transition-state theory on optB88-vdW//r2SCAN+rVV10 predicts that the reaction C12H28NSi* → CH2* + C11H26NSi* at a full inhibitor layer of (dimethylamino)dimethyl(octyl)silane (bound by SiMe2(nOct)(NMe2) → SiC12H28N* + ½ H2; 2.6 per nm²) on Mo (110), bare (A = 1.54 nm² per cell) (remark: r2SCAN+rVV10 missed its lab check on layers' densities and losses; an unconfirmed saddle; faster ways of decomposing weren't searched; the product can fall back, so it assumes a further step that takes 1 s; the products may lie far above their lowest places; with estimated vibrations) has a log10 of the net turnover frequency in s⁻¹ at 150 °C, neglecting competing reactions of -4.6, a log10 of the net turnover frequency in s⁻¹ at 250 °C, neglecting competing reactions of -3.7, a log10 of the net turnover frequency in s⁻¹ at 350 °C, neglecting competing reactions of -3.1 and a log10 of the net turnover frequency in s⁻¹ at 450 °C, neglecting competing reactions of -2.7.
transition-state theory on r2SCAN+rVV10 gives the reaction Ru(acac)3 → C15H20O6Ru* + H* (by C-H scission; Ru(acac)3 = tris(acetylacetonato)ruthenium) at a full inhibitor layer of acetic acid (bound by AcOH → C2H3O2* + ½ H2; 7.6 per nm²), less one molecule per cell, on Ru (0001), bare (surface cell area 1.57 nm², p = 10 Pa) (remark: not checked against measurements; assumes that the H is carried off; with estimated vibrations) a log10 of the net turnover frequency in s⁻¹ at 150 °C, neglecting competing reactions of -7.3, a log10 of the net turnover frequency in s⁻¹ at 250 °C, neglecting competing reactions of -7.2 and a log10 of the net turnover frequency in s⁻¹ at 350 °C, neglecting competing reactions of -7.1.
transition-state theory on r2SCAN+rVV10 predicts that the reaction [C4H9S]* + Hf(MeCp)2Me2 → Me* + [C4H9S]Hf(MeCp)2Me (Hf(MeCp)2Me2 = dimethylbis(methylcyclopentadienyl)hafnium) at a full inhibitor layer of butanethiol (bound by BuSH → C4H9S* + ½ H2; 6.1 per nm²), less one molecule per cell, on bare W(110) (1.48 nm² cell, gas at 10 Pa) (remark: not checked against measurements; from a constrained structure, not a true saddle; the final products' energy is unknown; the reference layer relaxed to a lower form; with estimated vibrations) has a log10 of the net turnover frequency in s⁻¹ at 150 °C, neglecting competing reactions of -59.8, a log10 of the net turnover frequency in s⁻¹ at 250 °C, neglecting competing reactions of -49.0 and a log10 of the net turnover frequency in s⁻¹ at 350 °C, neglecting competing reactions of -41.6.
transition-state theory on rev-vdW-DF2//r2SCAN+rVV10 gives the reaction Hf(NMe2)4 → Hf(NMe2)3* + NMe2* (Hf(NMe2)4 = tetrakis(dimethylamido)hafnium) on clean (110) surface of RuO<sub>2</sub> (surface cell area 1.18 nm², p = 10 Pa) (remark: this method missed its lab check on sticking probabilities; an upper limit; its electronic state is in doubt; no saddle was found; r2SCAN+rVV10's magnetism here may be an artefact) a log10 of the net turnover frequency in s⁻¹ at 150 °C, neglecting competing reactions of 4.1, a log10 of the net turnover frequency in s⁻¹ at 250 °C, neglecting competing reactions of 4.1, a log10 of the net turnover frequency in s⁻¹ at 350 °C, neglecting competing reactions of 4.0 and a log10 of the net turnover frequency in s⁻¹ at 450 °C, neglecting competing reactions of 4.0.
transition-state theory on rev-vdW-DF2//r2SCAN+rVV10 gives the reaction Si3H8 → SiH(SiH3)2* + H* on Si<sub>0.5</sub>Ge<sub>0.5</sub>(100)-p(2×2) (bare surface, buckled dimers) (surface cell area 1.22 nm², p = 10 Pa) (remark: this method missed its lab check on sticking probabilities; a lower path may exist; one random arrangement of the alloy) a log10 of the net turnover frequency in s⁻¹ at 150 °C, neglecting competing reactions of 2.9, a log10 of the net turnover frequency in s⁻¹ at 250 °C, neglecting competing reactions of 2.1, a log10 of the net turnover frequency in s⁻¹ at 350 °C, neglecting competing reactions of 1.5 and a log10 of the net turnover frequency in s⁻¹ at 450 °C, neglecting competing reactions of 0.3.
transition-state theory on HSE06-D3(BJ)//r2SCAN+rVV10 predicts that the reaction O-H* + Ru(EtCp)2 → O-Ru(EtCp)* + EtCpH (Ru(EtCp)2 = bis(ethylcyclopentadienyl)ruthenium) at a full inhibitor layer of aniline (bound by aniline + OH* → C6H6N* + H2O; 4.6 per nm²), less one molecule per cell, on hydroxyl-covered (-111) face of monoclinic-phase HfO<sub>2</sub> with 2.3 singly coordinated and 2.3 bridging OH species per nm² (surface cell area 1.31 nm², p = 10 Pa) (remark: not checked against measurements; from a constrained structure, not a true saddle; the final products' energy is unknown; with estimated vibrations) has a log10 of the net turnover frequency in s⁻¹ at 150 °C, neglecting competing reactions of -68.7, a log10 of the net turnover frequency in s⁻¹ at 250 °C, neglecting competing reactions of -55.8 and a log10 of the net turnover frequency in s⁻¹ at 350 °C, neglecting competing reactions of -47.0.
transition-state theory on rev-vdW-DF2//r2SCAN+rVV10 predicts that the reaction BuPO3H2* → BuPO3H2 at a full inhibitor layer of butylphosphonic acid (bound by BuPO3H2 + OH* → PC4H10O3* + H2O; 3.4 per nm²) on Mo native oxide, modeled as a-MoO<sub>3</sub> with 4.1 OH/nm² (A = 1.46 nm² per cell) (remark: r2SCAN+rVV10 missed its lab check on layers' densities and losses; from a constrained structure, not a true saddle; one patch of a glass that a learned potential made; with estimated vibrations) has a log10 of the net turnover frequency in s⁻¹ at 150 °C, neglecting competing reactions of -5.0, a log10 of the net turnover frequency in s⁻¹ at 250 °C, neglecting competing reactions of -0.1, a log10 of the net turnover frequency in s⁻¹ at 350 °C, neglecting competing reactions of 2.6 and a log10 of the net turnover frequency in s⁻¹ at 450 °C, neglecting competing reactions of 4.2.
transition-state theory on r2SCAN+rVV10 gives the reaction HfCl4 → HfCl3* + Cl* at a full inhibitor layer of 3-hexyne (bound by hexyne + H* → C6H11*; 2.8 per nm²) on OH-covered Cu<sub>2</sub>O(100) (5.6 bridging OH per nm²), a model for native Cu oxide (surface cell area 1.43 nm², p = 10 Pa) (remark: not checked against measurements; from a constrained structure, not a true saddle; in the adsorbed product the ligand only bridges to the surface; no saddle was found; the product can fall back, so it assumes a further step that takes 1 s; with estimated vibrations) a log10 of the net turnover frequency in s⁻¹ at 150 °C, neglecting competing reactions of 2.9, a log10 of the net turnover frequency in s⁻¹ at 250 °C, neglecting competing reactions of 2.6 and a log10 of the net turnover frequency in s⁻¹ at 350 °C, neglecting competing reactions of 0.8.
transition-state theory on r2SCAN+rVV10 predicts that the reaction [C5H4N]* + Ru(tmm)(CO)3 → [C5H4N]Ru(tmm)(CO)2* + CO (Ru(tmm)(CO)3 = tricarbonyl(trimethylenemethane)ruthenium) at a full inhibitor layer of pyridine (bound by pyridine → C5H4N* + ½ H2; 4.7 per nm²), less one molecule per cell, on Cu (111), bare (surface cell area 1.48 nm², p = 10 Pa) (remark: not checked against measurements; from a constrained structure, not a true saddle; the final products' energy is unknown; with estimated vibrations) has a log10 of the net turnover frequency in s⁻¹ at 150 °C, neglecting competing reactions of -33.1, a log10 of the net turnover frequency in s⁻¹ at 250 °C, neglecting competing reactions of -27.0 and a log10 of the net turnover frequency in s⁻¹ at 350 °C, neglecting competing reactions of -22.8.
transition-state theory on ωB97M-V//r2SCAN+rVV10 gives the reaction [C6H5N]H* + InMe3 → [C6H5N]InMe2* + CH4 (InMe3 = trimethylindium) at a full inhibitor layer of aniline (bound by aniline + OH* → C6H6N* + H2O; 4.5 per nm²), less one molecule per cell, on amorphous Al<sub>2</sub>O<sub>3</sub> surface bearing 7.2 OH groups per nm² (surface cell area 1.11 nm², p = 10 Pa) (remark: not checked against measurements; one patch of a glass that a learned potential made; the slab has a lower form; with estimated vibrations) a log10 of the net turnover frequency in s⁻¹ at 150 °C, neglecting competing reactions of -6.8, a log10 of the net turnover frequency in s⁻¹ at 250 °C, neglecting competing reactions of -5.9 and a log10 of the net turnover frequency in s⁻¹ at 350 °C, neglecting competing reactions of -5.2.
transition-state theory on optB88-vdW//r2SCAN+rVV10 predicts that the reaction C4H9S* → C4H9* + S* at a full inhibitor layer of butanethiol (bound by BuSH → C4H9S* + ½ H2; 5.6 per nm²) on clean (100) surface of TiN (A = 1.78 nm² per cell) (remark: r2SCAN+rVV10 missed its lab check on layers' densities and losses; the loss may only thin the layer; the product can fall back, so it assumes a further step that takes 1 s; the products may lie far above their lowest places; with estimated vibrations) has a log10 of the net turnover frequency in s⁻¹ at 150 °C, neglecting competing reactions of -25.1.
transition-state theory on rev-vdW-DF2//r2SCAN+rVV10 gives the reaction Ru(EtCp)* + H2 → RuH* + EtCpH on AlN(0001), with NH2 on three in four of the top Al atoms and NH3 on the rest, carrying the product of N-H* + Ru(EtCp)(dmpd) → N-Ru(EtCp)* + Hdmpd (1.00 nm² cell, gas at 10 Pa) (remark: not checked against measurements; a lower path may exist; a structure isn't fully relaxed; the polar slab has an unscreened field; the precursor's own reaction is doubtful; the product can fall back, so it assumes a further step that takes 1 s; the saddle covers only part of the step; the saddle may be that of another motion) a log10 of the net turnover frequency in s⁻¹ at 150 °C, neglecting competing reactions of -23.2, a log10 of the net turnover frequency in s⁻¹ at 250 °C, neglecting competing reactions of -20.8, a log10 of the net turnover frequency in s⁻¹ at 350 °C, neglecting competing reactions of -18.0 and a log10 of the net turnover frequency in s⁻¹ at 450 °C, neglecting competing reactions of -14.5.